Computed values

HSE06 hybrid DFT gives Hf0.5Zr0.5O2:Y (Pca2₁, 6.25% cation-site substitution, 1.56% of O sites vacant for charge balance) (stress-free, one quasi-random Hf15Zr15Y2O63 cell) a mean static dielectric constant at fixed strain of 22.7, a long-axis (a) static dielectric constant, strain-clamped of 19.6, a static dielectric constant along b at fixed strain of 23.9 and a κ along the polar axis c (static, fixed strain) of 24.6. r²SCAN+rVV10 predicts that RuO4 adsorbed on a full inhibitor layer of CF3COOH (bound by CF3COOH → C2O2F3* + ½ H2; 6.3 per nm²), less one molecule per cell, on Ru (0001), bare (1.57 nm² cell) (remark: not checked against measurements; it binds more strongly between the inhibitors) has an adsorption energy of the intact molecule, negative when bound of -0.32 eV. PBE0-D3(BJ)//ωB97X-D3(BJ) predicts that the homogeneous gas reaction in which SiH2I2 and SiH3N(CH3)2 swap ligands to yield SiHI2N(CH3)2 and SiH4 (remark: not checked against measurements; part of the path wasn't followed, so the barrier may be higher) has a singlet TS enthalpy relative to isolated reactants (T = 298 K) of 57.6 kJ/mol. r²SCAN + one-dimensional multiphonon theory with HSE06 coupling gives a Na_Ga center in wurtzite gallium nitride (net spin 2 μB at charge 0 and 1 μB at charge -1) (remark: from an extrapolated curve; other routes probably dominate; depends on where the coupling is taken; such values missed their lab check badly, and real capture can be far faster) a direct MPE hole capture cross section at room temperature (initial charge -1) of 7.8e-15 cm². HSE06 on r²SCAN geometries gives an In atom (bonded to 6 O; 3.88 Å from the defect) at interstitial H (charge -1; as a hydroxyl; nearest metals Zn at 2.3 Å, Zn at 2.5 Å, Zn at 2.6 Å, In at 2.9 Å and Zn at 2.9 Å) in amorphous In-Ga-Zn oxide (In:Ga:Zn = 1:1:2) (remark: such values missed their lab check, which had only other elements; a learned potential made the glass; it may ionize in a larger cell; metals trap two of the electrons, and in HSE06 such forms are almost never as stable as charge +1; includes a lasting rearrangement of the glass) a ¹¹⁵In nuclear quadrupole coupling constant (C_Q) of -189 MHz. ωB97M-V//ωB97X-D3(BJ) gives gaseous Si2 (name: disilicon) a ground-state multiplicity of 3. r²SCAN+rVV10 gives an inhibitor layer of trimethoxy(propyl)silane (bound by Si(nPr)(OMe)3 → SiC5H13O2* + CH3O*) on a-MoO3 surface (4.1 OH nm⁻²) representing the native oxide of molybdenum (1.46 nm² cell, 0.7 molecules per nm²) (remark: one patch of a glass that a learned potential made; the reference surface relaxed to a lower form) a fraction of the surface shadowed by the molecules' van der Waals spheres of 0.41, a maximum pinhole diameter of 7.7 angstrom and an average height of each molecule's highest atom above the surface of 2.7 angstrom. PBEsol on rescaled r²SCAN geometries gives a free-standing (001) slab, 0.64 nm thick, of titanium trialuminide (I4/mmm) (D022 structure, 3 atomic layers, both faces Al-terminated, 300 K, current along [110]) (remark: not checked against measurements) a G_ball/W of 5.12 G₀/nm, an area-specific ballistic conductance G_bal/A of 0.619 ×10¹⁵ S/m², a conductance per unit cross section relative to bulk in the ballistic limit of 1.26 and a CRTA conductivity divided by the bulk value at identical τ of 1.02. r²SCAN+rVV10 gives a parallel bilayer of SnS2 on H-MoTe2 with its upper layer shifted 5/12 of the cell's long diagonal from AbA AbC stacking (sites lettered from the bottom, anions in capitals, strained to a common lattice, AbA BcA is at 1/3) (remark: not checked against measurements; rough, as the gap is nearly or fully closed) a total energy minus that of the AbA BcA-stacked structure of 12.75 meV per unit cell, a spacing of the atomic planes bounding the van der Waals gap of 3.339 angstrom and an electrostatic potential jump from the vacuum below to the vacuum above of -139.0 mV. optB88-vdW//rev-vdW-DF2 gives SiCl2N(C(CH3)(NCH3))(CH3)* → Me-amd* + SiCl2* on the Si-terminated NiSi2(111) surface (Me-amd: N,N'-dimethylacetamidinate) (remark: not checked against measurements) a ΔE_r (each adsorbed species calculated separately) of 0.16 eV. ωB97M-V without VV10//ωB97X-D3(BJ) predicts that gaseous NCl (name: nitrogen monochloride) (remark: not checked against measurements) has an orientationally averaged static electronic polarizability of 3.41 Å³. ωB97M-V//ωB97X-D3(BJ) gives the formation of the CO⁺/RuCl⁻ ion pair in electron collisions with free RuCl(CO) molecules (remark: not checked against measurements; a ground state's spin is unsure) a thermodynamic energy threshold E_thr at 0 K of 14.51 eV. ωB97M-V//r²SCAN+rVV10 predicts that the etch step *Hf + *OH + HF(g) → *Hf-F + H2O(g) (HF turning OH into H2O) on hydroxylated monoclinic HfO2(-111), with 2.3 terminal OH and 2.3 bridging OH per nm² (1.31 nm² cell) (remark: not checked against measurements; a barrierless path may exist; a higher saddle may lie on the way; a lower path may exist; the saddle covers only a later part of the step; the saddle covers only part of the step) has an E_TS − E_products(ads) of 0.08 eV. r2SCAN meta-GGA predicts that an In atom (bonded to 6 O; 3.53 Å from the defect) at interstitial H (charge -1; as H on metal; nearest metals Ga at 1.6 Å, Ga at 2.2 Å, In at 2.2 Å, Ga at 2.8 Å and Zn at 3.0 Å) in non-crystalline InGaZnO4 formed by cooling at 270 kelvin per picosecond (remark: not checked against measurements; a learned potential made the glass; usually not the lowest form at this charge; without the cell's charged background, about 0.2 eV higher per unit of positive charge; with the core hole its sign may differ) has an In 1s binding energy shift in the initial-state approximation, relative to the In mean in the pristine film of -0.07 eV and an initial-state ΔBE(In 1s) vs. the same atom without the defect of -0.06 eV. r²SCAN+rVV10 gives Pt adatom on a free-standing 1T-PtS2 monolayer with a nearest-neighbour S divacancy across the layer, one vacancy in the top and one in the bottom face (remark: this method missed its lab check; the empty opening is metastable) a maximum binding energy over all sites, relative to the free atom (positive = bound) of 5.92 eV, an energy at the top of the pass-through barrier, relative to the atom far from the sheet of -3.61 eV, an E_f at the lowest-energy site (μ_Pt = bulk Pt) of 0.19 eV, an energy at the through-sheet saddle point with respect to bulk platinum of 2.50 eV, an energy relative to an adatom on the pristine sheet at its deepest site of -2.39 eV and an energy change from an adatom on the pristine sheet to the transition state for crossing the sheet of -0.08 eV. transition-state theory on ωB97M-V//r²SCAN+rVV10 predicts that the reaction O-H* + Ru(EtCp)2 → O-Ru(EtCp)* + EtCpH (Ru(EtCp)2 = bis(ethylcyclopentadienyl)ruthenium) on amorphous Si2N2O with surface coverages of 1.7 nm⁻² for NH2, 3.4 nm⁻² for OH and 3.4 nm⁻² for NH (1.18 nm² cell, gas at 10 Pa) (remark: r2SCAN+rVV10 missed its lab check on sticking probabilities; its edge-sharing tetrahedra may be unusually reactive; one patch of a glass that a learned potential made; the slab has a lower form) has a common logarithm of the net per-site reaction rate in s⁻¹ at 150 °C, competition from other reactions ignored of -21.1, a common logarithm of the net per-site reaction rate in s⁻¹ at 250 °C, competition from other reactions ignored of -16.2, a common logarithm of the net per-site reaction rate in s⁻¹ at 350 °C, competition from other reactions ignored of -13.4 and a common logarithm of the net per-site reaction rate in s⁻¹ at 450 °C, competition from other reactions ignored of -11.6. r²SCAN with semicore states predicts that an O atom (bonded to 3 In at 2.10 to 2.27 Å) in non-crystalline In-Ga oxide of metal composition In:Ga = 3:1 (defect-free, quenched sample 1) (remark: such values missed their lab check; a learned potential made the glass) has a ¹⁷O quadrupolar coupling constant C_Q of 4.92 MHz. rev-vdW-DF2//r²SCAN+rVV10 gives the etch step *TaCl + *Cl → TaCl2(g) (the Ta is an adatom, and takes Cl from the terrace) on Ta(110) with 3.3×10¹⁴ cm⁻² Cl adsorbed on the terrace (1.23 nm² cell) (remark: not checked against measurements; the open-shell product is less sure) an overall barrier height with desorption, max(E_j − E_i) for state j after state i of 5.68 eV. ωB97X-D3(BJ) predicts that the gas-phase abstraction Rh(EtCp)(chd) + H → Rh(cyclo[C(CH2CH2)CHCHCHCH])(chd) + H2 (chd: 1,3-cyclohexadiene) has a length of the first reactant's carbon–hydrogen bond undergoing reaction of 1.10 angstrom, a Mayer bond order of the reacting C-H bond in the first reactant of 0.97, a Hirshfeld charge of Rh in the first reactant of 0.33 e and a net atomic charge on the first reactant's reaction-site C from Hirshfeld population analysis of -0.12 e. scalar-relativistic LDA gives an isolated pair of neutral Ar and Zr atoms (lowest electronic state found, relative to the separate atoms) (remark: not checked against measurements) an energy relative to the separated atoms at R = 1.2 Å of 57.99 eV, an energy relative to the separated atoms at R = 1.3 Å of 39.15 eV, an energy relative to the separated atoms at R = 1.4 Å of 26.61 eV, an energy relative to the separated atoms at R = 1.5 Å of 18.07 eV, an energy relative to the separated atoms at R = 1.6 Å of 12.22 eV and an energy relative to the separated atoms at R = 1.8 Å of 5.231 eV. rev-vdW-DF2//r²SCAN+rVV10 predicts that the removal of one surface atom as Mo(g) on clean Mo(110) surface after uptake of 4.8 Cl atoms/nm² (0.84 nm² cell) (remark: not checked against measurements; an upper bound) has an energy of removal at the most favourable site found, using surface ligands where any are needed of 7.64 eV. PBEsol on HSE06 geometries predicts that the Al_Si–Fe_i center in diamond cubic silicon (Fd-3m) (charge +1, spin 2, about Cs symmetry, nucleus: Si with 4 Si at 2.34 to 2.36 Å, 4.81 Å from the atom with the most spin, mean of 2 alike) has a spin density integrated over the atom's Voronoi cell of 0.033 electrons. r²SCAN+rVV10 gives a free-standing (11-20) film of 10 cation layers cut from wurtzite (P63mc) AlN (at -2% biaxial strain, bare) (remark: not checked against measurements) a mean cation q_Bader (cation layer 1 from the surface, two-face average) of 2.35 e, a mean cation q_Bader (cation layer 2 from the surface, two-face average) of 2.42 e, a mean cation q_Bader (cation layer 3 from the surface, two-face average) of 2.42 e, a mean cation q_Bader (cation layer 4 from the surface, two-face average) of 2.42 e and a mean cation q_Bader (cation layer 5 from the surface, two-face average) of 2.42 e. RPBE predicts that diffusion of the Ni vacancy along the Σ7 (321)[-111] symmetric tilt grain boundary in CsCl-type NiAl (remark: not checked against measurements) has a defect formation energy at the boundary minus that of the same defect in bulk NiAl of -0.04 eV. PBEsol on r²SCAN geometries predicts that a neutral v_V center in vanadium nitride (P-6m2) (rich limits set by the pure elements or spontaneous vacancies, ignoring other compounds) (remark: not checked against measurements) has a defect formation energy (V-rich) of 4.79 eV and a defect formation energy (N-rich) of 2.03 eV. B2GP-PLYP-D3(BJ)//ωB97X-D3(BJ) gives Cl⁺ fragment ion production via e⁻ + TaClBr4 → TaBr4 + Cl⁺ + 2e⁻ in the gas phase (remark: not checked against measurements) a thermodynamic energy threshold E_thr at 0 K of 16.55 eV. r²SCAN+rVV10//rev-vdW-DF2 predicts that SiBr2CH3(a) → CH3(a) + SiBr2(a) at the Si-terminated NbSi2(10-12) surface (remark: not checked against measurements) has a ΔE_r (each adsorbed species calculated separately) of -0.10 eV. r²SCAN + Landauer transport gives the Σ7 (111) twist grain boundary in fcc Al (remark: this method missed its lab check) a specific resistance of 0.286 fΩ m², a mean reflection coefficient for electrons of 28.6 % and a Landauer conductance per unit area of 0.9995 ×10¹⁵ S/m². LAK predicts that Lu4Ni13C4 (Cmmm) (r2SCAN structure, axes c < a < b) has a ballistic conductance per unit area across the (001) plane of 0.254 ×10¹⁵ S/m², a ballistic conductance per unit area across the (100) plane of 0.270 ×10¹⁵ S/m², a ballistic conductance per unit area across the (010) plane of 0.324 ×10¹⁵ S/m², a ballistic conductance per unit area across the (110) plane of 0.321 ×10¹⁵ S/m², a ballistic conductance per unit area across the (101) plane of 0.261 ×10¹⁵ S/m² and a ballistic conductance per unit area across the (011) plane of 0.276 ×10¹⁵ S/m². B3LYP-D4/C-PCM with no outer waters gives HfF(OH)5²⁻ (aq) (octahedral, singlet) a bond distance d(O–H) for the H with the most positive atomic charge of 0.967 angstrom, a ZPVE of 159.3 kJ/mol and a number of atoms coordinated to Hf of 6. B3LYP-D4/C-PCM with 12 explicit outer waters predicts that aqueous [Ce(C2H4NO2)(OH)(H2O)5]⁺ (dodecahedral, doublet, ligand bound by 1 amine N and 1 carboxyl O; ligand, in any protonation state: glycinate) has a mean coordination bond length ⟨Ce–O(carboxyl)⟩ of 2.472 angstrom, an average Ce–N(amino) bond distance of 2.667 angstrom, a d_avg(Ce–OH) of 2.386 angstrom, an average Ce–OH₂ bond length of 2.640 angstrom, a number of solute–H···OH₂ hydrogen bonds to the outer waters of 11 and a no. of H-bonds accepted from outer H₂O of 8. rev-vdW-DF2 gives the reaction Mo(NH)F3* → Mo(HF)NF2* on Mo/N-terminated β-Mo2N(001) (remark: this method missed its lab check) an activation barrier relative to the adsorbed reactant of 2.11 eV.